Task: estimate the HSE06+D3(BJ) result for ordered Mo₀.₇₅W₀.₂₅Se₂ (space group P-6m2, No. 187).
Answer: calculated energy band gap 1.43 eV

Q: What does HSE give for Pt₄ScMgGe₂ (space group Amm2, No. 38)?
A: The calculated energy band gap is 0.00 eV.